HSE06 on r2SCAN+rVV10 geometries predicts that layered hexagonal phase of GaN with a lutetium cation fraction of 16.7%, constrained to stay flat (lattice-matched in plane to wurtzite (0001), biaxially strained by -2%, one SQS supercell (Ga₄₀Lu₈N₄₈)) (remark: not checked against measurements) has a highest filled level relative to the wurtzite film's (aligned at the anions) of 0.22 eV and a lowest empty level relative to the wurtzite film's (aligned at the anions) of -0.25 eV.
r2SCAN meta-GGA gives Si-doped polar orthorhombic Hf₀.₅Zr₀.₅O₂ (Pca2₁) with Si on 6.25% of cation sites ((001) growth plane, -2% biaxial strain, disorder represented by a single quasi-random Hf₁₅Zr₁₅Si₂O₆₄ supercell) (remark: not checked against measurements) a lattice constant a of 5.213 Å, a lattice constant b of 4.934 Å and a lattice constant c of 5.116 Å.